Computed values

Q: What does LDA give for a neutral Ga vacancy (VGa) in indium gallium nitride In2GaN3 [P31m, No. 157] (36-atom cell) (remark: doubtful: the moment doesn't fit the electron count, so bands are partly filled on this k-mesh)?
A: The net spin moment of the cell is 2.854 μB and the largest spin moment on one atom is 0.235 μB.

Q: What does MGGAC give for a Na atom occupying a Sc lattice site in Sc₆WO₁₂ [R-3] (16.7% Na)?
A: The net spin moment of the cell is 1.997 μB and the largest spin moment on one atom is 0.622 μB.

Q: What does GGA-PBEsol give for substitutional Mo on the Te site (MoTe) (site 3 of 5) in indium telluride In7Te10 [R32, No. 155] (1 in 20)?
A: The net spin moment of the cell is 4 μB and the largest spin moment on one atom is 2.752 μB.

Task: estimate the r²SCAN result for neutral interstitial H (H_{i}) in yttrium manganese nickel oxide Y2MnNiO6 [C2/m, No. 12] (40-atom cell).
Answer: net spin moment of the cell 21 μB and largest spin moment on one atom 2.751 μB

Task: estimate the GGA-PBEsol result for substitutional Mn on the In site (MnIn) in indium tin bromide InSnBr3 [R3c, No. 161] (1 in 6) (remark: doubtful: the moment doesn't fit the electron count, so bands are partly filled on this k-mesh).
Answer: net spin moment of the cell 4.575 μB and largest spin moment on one atom 4.380 μB

Task: estimate the GGA-PBEsol result for substitutional W on the Cu site (WCu) in CuBC4N4 [P-43m, No. 215] (1 in 4).
Answer: net spin moment of the cell 1 μB and largest spin moment on one atom 0.153 μB

Task: estimate the HSE result for a neutral vanadium-on-Zr antisite (site 1 of 2) in zirconium titanium vanadium nitride Zr2Ti2VN5 [I4mm, No. 107] (50-atom cell).
Answer: net spin moment of the cell 10.89 μB and largest spin moment on one atom 1.917 μB

Q: What does r²SCAN give for substitutional As on the S site (AsS) in In2S2Te [I4_1md, No. 109] (1 in 12) (remark: doubtful)?
A: The net spin moment of the cell is 0.333 μB and the largest spin moment on one atom is 0.121 μB.

Q: What does r2SCAN+rVV10 give for substitutional Ge on the Al site (GeAl) in lanthanum iron aluminum oxide La2FeAlO6 [C2/m, No. 12] (1 in 4) (remark: not the ground state)?
A: The net spin moment of the cell is 19 μB and the largest spin moment on one atom is 3.952 μB.

Task: estimate the PBEsol+SOC result for Ni substituting for Zn in ZnTa2O6 [P42/mnm] (1 in 4).
Answer: net spin moment of the cell 1.999 μB, largest spin moment on one atom 1.549 μB and largest orbital moment on one atom, in size 0.156 μB

Task: estimate the HISS result for substitutional N on the O site (NO) (4-fold site) in nickel oxide Ni3O8 [R-3, No. 148] (1 in 24) (remark: not the ground state).
Answer: net spin moment of the cell 11 μB and largest spin moment on one atom 1.655 μB

Task: estimate the GGA-PBEsol result for Zr substituting for In in Ni3In [P63/mmc] (1 in 6) (remark: doubtful).
Answer: net spin moment of the cell 1.344 μB

Q: What does r2SCAN+D3(BJ)-ATM give for a neutral Al vacancy (VAl) (site 4 of 7) in Al7P4As3 [Cm, No. 8] (42-atom cell)?
A: The net spin moment of the cell is 3 μB and the largest spin moment on one atom is 0.380 μB.

Q: What does GGA-PBEsol give for substitutional Lu on the Ca site (LuCa) in davemaoite (CaSiO3) [Pm-3m, No. 221] (1 in 8) (remark: doubtful)?
A: The net spin moment of the cell is 0.332 μB and the largest spin moment on one atom is 0.019 μB.

Task: estimate the HLE16 result for a neutral N vacancy (site 4 of 5) in In2Al3N5 [R3m] (40-atom cell) (remark: doubtful: the moment doesn't fit the electron count, so bands are partly filled on this k-mesh).
Answer: net spin moment of the cell 0.883 μB and largest spin moment on one atom 0.060 μB

Q: What does LDA give for substitutional Ag on the Ge site (AgGe) in thortveitite-type In2Ge2O7 [C2/m, No. 12] (1 in 6)?
A: The net spin moment of the cell is 1 μB and the largest spin moment on one atom is 0.276 μB.

Q: What does r2SCAN+D3(BJ) give for a neutral F vacancy (Vac_{F}) (site 1 of 3) in VB2F8 [C2/m, No. 12] (33-atom cell)?
A: The net spin moment of the cell is 10 μB and the largest spin moment on one atom is 2.582 μB.

Q: What does WC give for substitutional Tl on the Hg site (TlHg) in SnHgAg2S2Te2 [C2, No. 5] (1 in 4) (remark: doubtful)?
A: The net spin moment of the cell is 0.000 μB and the largest spin moment on one atom is 0.000 μB.

Q: What does r2SCAN+rVV10 give for a neutral La-on-Tl antisite (LaTl) (site 1 of 2) in lanthanum scandium thallium selenide LaScTl2Se4 [P2/m, No. 10] (32-atom cell) (remark: doubtful)?
A: The net spin moment of the cell is 0.486 μB and the largest spin moment on one atom is 0.113 μB.

Q: What does GGA-PBEsol give for substitutional Sb on the Se site (SbSe) in CaSeO3 [P2_1/c, No. 14] (1 in 8)?
A: The net spin moment of the cell is 1 μB and the largest spin moment on one atom is 0.151 μB.

Task: estimate the r2SCAN+rVV10 result for a substitutional Nb dopant (NbNi) in face-centered cubic Ni (1 in 27) (remark: doubtful).
Answer: net spin moment of the cell 16.77 μB

Task: estimate the HSE result for substitutional Ti on the Nb site (TiNb) in lithium niobium telluride LiNbTe2 [P6_3/mmc, No. 194] (1 in 8) (remark: doubtful).
Answer: net spin moment of the cell 0.500 μB and largest spin moment on one atom 0.352 μB

Task: estimate the DD-RSH-CAM result for a neutral Cd vacancy (VCd) in cesium gold cadmium selenide CsAuCdSe2 [C2/m, No. 12] (30-atom cell) (remark: doubtful).
Answer: net spin moment of the cell 2 μB

Q: What does r²SCAN give for a neutral Ir vacancy (VIr) (site 2 of 3) in MoIr2Co intermetallic [Amm2, No. 38] (32-atom cell) (remark: doubtful)?
A: The net spin moment of the cell is 10.16 μB.

Q: What does HSEsol give for Fe substituting for Ni in LaNiO3 [R-3c] (1 in 8)?
A: The net spin moment of the cell is 12 μB and the largest spin moment on one atom is 3.664 μB.

Q: What does GGA-PBEsol give for Rh substituting for Fe in K2FeC4O4 [Fddd] (1 in 4)?
A: The net spin moment of the cell is 1 μB and the largest spin moment on one atom is 0.051 μB.

Task: estimate the r²SCAN result for substitutional S on the Cl site (SCl) (4-fold site) in potassium chloride KCl3 [P-1, No. 2] (1 in 24).
Answer: net spin moment of the cell 1 μB and largest spin moment on one atom 0.447 μB

Q: What does GGA-PBEsol give for a neutral In vacancy (VIn) (6-fold site) in cadmium zinc indium oxide CdZnIn4O8 [R3m, No. 160] (28-atom cell)?
A: The net spin moment of the cell is 3 μB and the largest spin moment on one atom is 0.503 μB.

Q: What does BEEF-vdW give for substitutional Fe on the Ni site (FeNi) in nickel bismuth fluoride NiBiF5 [C2/c, No. 15] (1 in 4) (remark: not the ground state)?
A: The net spin moment of the cell is 10 μB and the largest spin moment on one atom is 3.785 μB.

Q: What does GGA-PBEsol give for substitutional Bi on the Se site (BiSe) in Mg2SeTe [R3m, No. 160] (1 in 16)?
A: The net spin moment of the cell is 1 μB and the largest spin moment on one atom is 0.295 μB.

Q: What does r²SCAN give for a neutral Mg vacancy (VMg) in magnesium zinc oxide MgZnO2 [P6_3mc, No. 186] (32-atom cell)?
A: The net spin moment of the cell is 2 μB and the largest spin moment on one atom is 0.494 μB.

Q: What does GGA-PBEsol give for substitutional As on the Se site (AsSe) in SnSSe [I2_12_12_1, No. 24] (25% As) (remark: doubtful: it relaxed to a cell whose proportions differ from the given one's by over 8%)?
A: The net spin moment of the cell is 1 μB and the largest spin moment on one atom is 0.444 μB.